DFT results

r2SCAN+rVV10 gives HfO2 (Pca2₁) doped with Ce at 12.5% of the cation sublattice ((111) film, +2% biaxial strain, Hf28Ce4O64 SQS cell, homogeneous polarization switching with polar and spacer layers interchanged) (remark: not checked against measurements) an energy of the switched state referenced to the as-built state, dopants staying on the same sites of 6.4 meV per formula unit, a spontaneous polarization Ps (half the switched charge along c) of 44.0 μC/cm² and a projection of the spontaneous electric polarisation onto the film normal of 25.0 μC/cm².

PBEsol gives Y,H-codoped polar orthorhombic Hf0.5Zr0.5O2 (Pca2₁) with Y on 3.12% of cation sites and H on 1.56% of anion sites (zero stress, single Zr16Hf15YO63H SQS cell, homogeneous polarization switching with polar and spacer layers interchanged) (remark: not checked against measurements) an energy of the switched state referenced to the as-built state, dopants staying on the same sites of 10.1 meV per formula unit and a spontaneous polarization Ps (half the switched charge along c) of 52.8 μC/cm².

PBEsol predicts that polar orthorhombic ZrO2 (space group Pca2_1) with 6.25% of the cations replaced by Mg and 12.5% by Nb (zero stress, single Zr26Nb4Mg2O64 SQS cell, homogeneous polarization switching with polar and spacer layers interchanged) (remark: not checked against measurements) has an energy of the switched state referenced to the as-built state, dopants staying on the same sites of 1.1 meV per formula unit and a spontaneous polarization Ps (half the switched charge along c) of 53.4 μC/cm².

r2SCAN+rVV10 gives polar orthorhombic (Pca21) HfO2 with Ca on 3.12% of the cation sites and Mo on 3.12% of the cation sites (stress-free, one quasi-random Hf30CaMoO64 cell, uniform polarization reversal with the polar and spacer layers swapping roles) (remark: not checked against measurements) an energy of the switched state referenced to the as-built state, dopants staying on the same sites of 0.7 meV per formula unit and a spontaneous polarization Ps (half the switched charge along c) of 53.5 μC/cm².

LDA gives polar orthorhombic (Pca21) ZrO2 with La on 6.25% of the cation sites, compensating vacancies on 1.56% of the O sites and uncompensated vacancies on 3.12% of the O sites (stress-free, one quasi-random Zr30La2O61 cell, uniform polarization reversal with the polar and spacer layers swapping roles) (remark: not checked against measurements; an electronic state is unsure) an energy of the switched state referenced to the as-built state, dopants staying on the same sites of 28.3 meV per formula unit.

r2SCAN+rVV10 predicts that orthorhombic (oIII, Pca2_1) HfO2 with 3.12% of its oxygen sites left vacant without charge compensation ((111)-oriented film under +2% in-plane biaxial strain, Hf32O62 cell, homogeneous polarization reversal in which the polar layers become spacers and the spacers become polar) (remark: not checked against measurements) has an energy of the switched state referenced to the as-built state, dopants staying on the same sites of 16.8 meV per formula unit, a spontaneous polarization Ps (half the switched charge along c) of 49.1 μC/cm² and a projection of the spontaneous electric polarisation onto the film normal of 28.1 μC/cm².

r²SCAN gives polar orthorhombic HfO2 (space group Pca2_1) with 6.25% of the cations replaced by Mg and 6.25% by Mo (zero stress, single Hf28Mg2Mo2O64 SQS cell, homogeneous polarization switching with polar and spacer layers interchanged) (remark: not checked against measurements) an energy of the switched state referenced to the as-built state, dopants staying on the same sites of 4.5 meV per formula unit and a spontaneous polarization Ps (half the switched charge along c) of 50.8 μC/cm².

r²SCAN predicts that the polar Pca2₁ phase of HfO2 doped with C on 3.12% of anion sites and compensated by vacancies on 3.12% of O sites (unclamped Hf32C2O60 supercell, homogeneous polarization inversion that interconverts the polar and nonpolar layers) (remark: not checked against measurements; an electronic state is unsure) has an energy of the switched state referenced to the as-built state, dopants staying on the same sites of 36.5 meV per formula unit and a spontaneous polarization Ps (half the switched charge along c) of 43.8 μC/cm².

PBEsol gives polar orthorhombic Hf0.5Zr0.5O2 (space group Pca2_1) with 6.25% of the cations replaced by Ba and 12.5% by Ta (zero stress, single Hf13Zr13Ta4Ba2O64 SQS cell, homogeneous polarization switching with polar and spacer layers interchanged) (remark: not checked against measurements) an energy of the switched state referenced to the as-built state, dopants staying on the same sites of -5.7 meV per formula unit and a spontaneous polarization Ps (half the switched charge along c) of 49.1 μC/cm².

LDA predicts that polar orthorhombic (Pca21) HfO2 with Y on 6.25% of the cation sites and compensating vacancies on 1.56% of the O sites ((001) film at 0% biaxial strain, one quasi-random Hf30Y2O63 cell, uniform polarization reversal with the polar and spacer layers swapping roles) (remark: not checked against measurements) has an energy of the switched state referenced to the as-built state, dopants staying on the same sites of 18.4 meV per formula unit and a spontaneous polarization Ps (half the switched charge along c) of 51.5 μC/cm².

r²SCAN gives ZrO2 in the polar orthorhombic Pca2_1 structure with S substituted on 1.56% of the anion sites (unclamped Zr32O63S supercell, homogeneous polarization inversion that interconverts the polar and nonpolar layers) (remark: not checked against measurements) an energy of the switched state referenced to the as-built state, dopants staying on the same sites of 18.6 meV per formula unit and a spontaneous polarization Ps (half the switched charge along c) of 50.5 μC/cm².

PBEsol gives wurtzite AlN containing 4.17 at.% antimony relative to total cations (cell relaxed to zero stress, single Al46Sb2N48 SQS, all units switched together via the layered hexagonal phase) (remark: not checked against measurements) an energy of the switched state referenced to the as-built state, dopants staying on the same sites of -1.3 meV per formula unit and a spontaneous polarization Ps (half the switched charge along c) of 126.1 μC/cm².